According to detailed balance with unit sticking on optB88-vdW//rev-vdW-DF2, SiBrCl3 adsorbed on Si/Ti-terminated C54-TiSi2(131) (axes a < b < c) (remark: the same calculation in rev-vdW-DF2 missed its lab check on binding energies) has a log10 k<sub>des</sub> (s⁻¹) at 200 °C of 6.0, a log10 k<sub>des</sub> (s⁻¹) at 300 °C of 7.7 and a log10 k<sub>des</sub> (s⁻¹) at 400 °C of 8.8.

According to detailed balance with unit sticking on r2SCAN+rVV10//rev-vdW-DF2, CO adsorbed on the Ru(10-15) surface (remark: the same calculation in rev-vdW-DF2 missed its lab check on binding energies) has a log10 k<sub>des</sub> (s⁻¹) at 200 °C of -8.5, a log10 k<sub>des</sub> (s⁻¹) at 300 °C of -4.1 and a log10 k<sub>des</sub> (s⁻¹) at 400 °C of -1.1.

According to detailed balance with unit sticking on optB88-vdW//rev-vdW-DF2, HBr adsorbed on Mo(111) (remark: the same calculation in rev-vdW-DF2 missed its lab check on binding energies) has a log10 k<sub>des</sub> (s⁻¹) at 200 °C of 9.8, a log10 k<sub>des</sub> (s⁻¹) at 300 °C of 10.6 and a log10 k<sub>des</sub> (s⁻¹) at 400 °C of 11.1.

According to detailed balance with unit sticking on optB88-vdW//rev-vdW-DF2, AlHI<sub>2</sub> adsorbed on the Al-terminated (110) surface of γ-TiAl (remark: the same calculation in rev-vdW-DF2 missed its lab check on binding energies) has a log10 k<sub>des</sub> (s⁻¹) at 200 °C of -5.6, a log10 k<sub>des</sub> (s⁻¹) at 300 °C of -1.6 and a log10 k<sub>des</sub> (s⁻¹) at 400 °C of 1.2.

According to detailed balance with unit sticking on rev-vdW-DF2, NO adsorbed on the Co(0001) surface (remark: this method missed its lab check on binding energies) has a log10 k<sub>des</sub> (s⁻¹) at 200 °C of -11.2, a log10 k<sub>des</sub> (s⁻¹) at 300 °C of -6.4 and a log10 k<sub>des</sub> (s⁻¹) at 400 °C of -3.0.

At the detailed balance with unit sticking on optB88-vdW//rev-vdW-DF2 level, CH<sub>4</sub> adsorbed on the Ir(111) surface (remark: the same calculation in rev-vdW-DF2 missed its lab check on binding energies) shows a log10 k<sub>des</sub> (s⁻¹) at 200 °C of 11.0, a log10 k<sub>des</sub> (s⁻¹) at 300 °C of 11.1 and a log10 k<sub>des</sub> (s⁻¹) at 400 °C of 11.2.

According to detailed balance with unit sticking on optB88-vdW//rev-vdW-DF2, Al(Me-amd)(CH3)2 adsorbed on Al-terminated θ-CuAl2(001) (Me-amd: N,N'-dimethylacetamidinate) (remark: the same calculation in rev-vdW-DF2 missed its lab check on binding energies; some starts fell apart, so it may be short-lived) has a log10 k<sub>des</sub> (s⁻¹) at 200 °C of 1.7, a log10 k<sub>des</sub> (s⁻¹) at 300 °C of 5.2 and a log10 k<sub>des</sub> (s⁻¹) at 400 °C of 7.6.

According to detailed balance with unit sticking on r2SCAN+rVV10//rev-vdW-DF2, atomic Br adsorbed on N-terminated ε-TaN(10-11) (remark: the same calculation in rev-vdW-DF2 missed its lab check on binding energies) has a log10 k<sub>des</sub> (s⁻¹) at 200 °C of -33.6, a log10 k<sub>des</sub> (s⁻¹) at 300 °C of -25.3 and a log10 k<sub>des</sub> (s⁻¹) at 400 °C of -19.5.

At the detailed balance with unit sticking on rev-vdW-DF2 level, cyclo[C(CHCH3)CHCHCHCH] adsorbed on Ni(111) (remark: this method missed its lab check on binding energies) shows a log10 k<sub>des</sub> (s⁻¹) at 200 °C of -11.2, a log10 k<sub>des</sub> (s⁻¹) at 300 °C of -6.0 and a log10 k<sub>des</sub> (s⁻¹) at 400 °C of -2.3.

At the detailed balance with unit sticking on rev-vdW-DF2 level, CH<sub>3</sub>C(CH<sub>2</sub>)CH<sub>3</sub> on tetragonal MoSi<sub>2</sub>(112) with Si termination (remark: this method missed its lab check on binding energies) shows a log10 k<sub>des</sub> (s⁻¹) at 200 °C of 6.0, a log10 k<sub>des</sub> (s⁻¹) at 300 °C of 8.1 and a log10 k<sub>des</sub> (s⁻¹) at 400 °C of 9.5.

According to detailed balance with unit sticking on r2SCAN+rVV10//rev-vdW-DF2, adsorbed N<sub>2</sub> on the Si-terminated (011) facet of PtSi (axes chosen so that b < a < c) (remark: the same calculation in rev-vdW-DF2 missed its lab check on binding energies) has a log10 k<sub>des</sub> (s⁻¹) at 200 °C of 12.2, a log10 k<sub>des</sub> (s⁻¹) at 300 °C of 12.2 and a log10 k<sub>des</sub> (s⁻¹) at 400 °C of 12.3.

At the detailed balance with unit sticking on rev-vdW-DF2 level, Al(N(CH3)2)F2 adsorbed on Al-terminated RuAl(100) (remark: this method missed its lab check on binding energies) shows a log10 k<sub>des</sub> (s⁻¹) at 200 °C of -12.1, a log10 k<sub>des</sub> (s⁻¹) at 300 °C of -6.8 and a log10 k<sub>des</sub> (s⁻¹) at 400 °C of -3.1.

According to detailed balance with unit sticking on optB88-vdW//rev-vdW-DF2, Al(CH<sub>3</sub>)<sub>3</sub> adsorbed on the W(110) surface (remark: the same calculation in rev-vdW-DF2 missed its lab check on binding energies; some starts fell apart, so it may be short-lived) has a log10 k<sub>des</sub> (s⁻¹) at 200 °C of 0.6, a log10 k<sub>des</sub> (s⁻¹) at 300 °C of 3.9 and a log10 k<sub>des</sub> (s⁻¹) at 400 °C of 6.1.

At the detailed balance with unit sticking on rev-vdW-DF2 level, ZrF4 adsorbed on Si-terminated ZrSi2(021) (axes c < a < b) (remark: this method missed its lab check on binding energies) shows a log10 k<sub>des</sub> (s⁻¹) at 200 °C of 5.4, a log10 k<sub>des</sub> (s⁻¹) at 300 °C of 7.4 and a log10 k<sub>des</sub> (s⁻¹) at 400 °C of 8.8.

At the detailed balance with unit sticking on r2SCAN+rVV10//rev-vdW-DF2 level, SiI<sub>2</sub>/TaSi<sub>2</sub>(10-12) (Si-terminated) (remark: the same calculation in rev-vdW-DF2 missed its lab check on binding energies; some starts fell apart, so it may be short-lived) shows a log10 k<sub>des</sub> (s⁻¹) at 200 °C of -9.0, a log10 k<sub>des</sub> (s⁻¹) at 300 °C of -4.5 and a log10 k<sub>des</sub> (s⁻¹) at 400 °C of -1.3.

According to detailed balance with unit sticking on r2SCAN+rVV10//rev-vdW-DF2, SiHF<sub>3</sub>/CoSi<sub>2</sub>(111) (Si-terminated) (remark: the same calculation in rev-vdW-DF2 missed its lab check on binding energies) has a log10 k<sub>des</sub> (s⁻¹) at 200 °C of 13.2, a log10 k<sub>des</sub> (s⁻¹) at 300 °C of 13.4 and a log10 k<sub>des</sub> (s⁻¹) at 400 °C of 13.5.

At the detailed balance with unit sticking on rev-vdW-DF2 level, CH<sub>3</sub>CH(CH<sub>3</sub>)NCHCHNC(CH<sub>2</sub>)CH<sub>3</sub> adsorbed on the Al/Co termination of CoAl(110) (remark: this method missed its lab check on binding energies) shows a log10 k<sub>des</sub> (s⁻¹) at 200 °C of -20.9, a log10 k<sub>des</sub> (s⁻¹) at 300 °C of -13.5 and a log10 k<sub>des</sub> (s⁻¹) at 400 °C of -8.4.

According to detailed balance with unit sticking on r2SCAN+rVV10//rev-vdW-DF2, CH3CH(CH3)NC(CH3)NC(CH3)CH3 adsorbed on Ni-terminated δ-Ni2Si(100) (axes b < a < c) (remark: the same calculation in rev-vdW-DF2 missed its lab check on binding energies) has a log10 k<sub>des</sub> (s⁻¹) at 200 °C of -9.2, a log10 k<sub>des</sub> (s⁻¹) at 300 °C of -4.1 and a log10 k<sub>des</sub> (s⁻¹) at 400 °C of -0.6.

At the detailed balance with unit sticking on rev-vdW-DF2 level, CH<sub>3</sub>/Mo<sub>5</sub>Si<sub>3</sub>(110) (Si-terminated) (remark: this method missed its lab check on binding energies) shows a log10 k<sub>des</sub> (s⁻¹) at 200 °C of -7.3, a log10 k<sub>des</sub> (s⁻¹) at 300 °C of -3.1 and a log10 k<sub>des</sub> (s⁻¹) at 400 °C of -0.2.

At the detailed balance with unit sticking on optB88-vdW//rev-vdW-DF2 level, adsorbed SiCl<sub>4</sub> on the Si-terminated (011) facet of IrSi (axes chosen so that b < a < c) (remark: the same calculation in rev-vdW-DF2 missed its lab check on binding energies) shows a log10 k<sub>des</sub> (s⁻¹) at 200 °C of 10.5, a log10 k<sub>des</sub> (s⁻¹) at 300 °C of 11.3 and a log10 k<sub>des</sub> (s⁻¹) at 400 °C of 11.8.

According to detailed balance with unit sticking on RPBE//rev-vdW-DF2, HN(CH3)2 adsorbed on Co/Si-terminated CoSi(100) (remark: the same calculation in rev-vdW-DF2 missed its lab check on binding energies) has a log10 k<sub>des</sub> (s⁻¹) at 200 °C of 11.2, a log10 k<sub>des</sub> (s⁻¹) at 300 °C of 12.2 and a log10 k<sub>des</sub> (s⁻¹) at 400 °C of 12.8.

According to detailed balance with unit sticking on r2SCAN+rVV10//rev-vdW-DF2, CH<sub>3</sub>CN adsorbed on the (010) surface of NiSi with mixed Ni/Si termination (lattice parameters b < a < c) (remark: the same calculation in rev-vdW-DF2 missed its lab check on binding energies) has a log10 k<sub>des</sub> (s⁻¹) at 200 °C of -3.9, a log10 k<sub>des</sub> (s⁻¹) at 300 °C of -0.3 and a log10 k<sub>des</sub> (s⁻¹) at 400 °C of 2.2.

At the detailed balance with unit sticking on r2SCAN+rVV10//rev-vdW-DF2 level, HCl/Al<sub>3</sub>Ta(110) (Al-terminated) (remark: the same calculation in rev-vdW-DF2 missed its lab check on binding energies) shows a log10 k<sub>des</sub> (s⁻¹) at 200 °C of 11.3, a log10 k<sub>des</sub> (s⁻¹) at 300 °C of 11.7 and a log10 k<sub>des</sub> (s⁻¹) at 400 °C of 11.9.

At the detailed balance with unit sticking on r2SCAN+rVV10//rev-vdW-DF2 level, Al(CH<sub>3</sub>)ClF adsorbed on the Al/Ir termination of IrAl(110) (remark: the same calculation in rev-vdW-DF2 missed its lab check on binding energies) shows a log10 k<sub>des</sub> (s⁻¹) at 200 °C of -6.4, a log10 k<sub>des</sub> (s⁻¹) at 300 °C of -2.2 and a log10 k<sub>des</sub> (s⁻¹) at 400 °C of 0.7.

At the detailed balance with unit sticking on optB88-vdW//rev-vdW-DF2 level, CH<sub>3</sub>I/Al<sub>3</sub>Ti(110) (Al-terminated) (remark: the same calculation in rev-vdW-DF2 missed its lab check on binding energies) shows a log10 k<sub>des</sub> (s⁻¹) at 200 °C of 10.3, a log10 k<sub>des</sub> (s⁻¹) at 300 °C of 11.0 and a log10 k<sub>des</sub> (s⁻¹) at 400 °C of 11.5.

According to detailed balance with unit sticking on r2SCAN+rVV10//rev-vdW-DF2, Al(CH<sub>2</sub>CHCH<sub>2</sub>)I<sub>2</sub> adsorbed on the Al/Ni termination of NiAl(110) (remark: the same calculation in rev-vdW-DF2 missed its lab check on binding energies; a bond is so stretched that an adsorbate may be little more than its pieces; some starts fell apart, so it may be short-lived) has a log10 k<sub>des</sub> (s⁻¹) at 200 °C of -8.6, a log10 k<sub>des</sub> (s⁻¹) at 300 °C of -4.0 and a log10 k<sub>des</sub> (s⁻¹) at 400 °C of -0.7.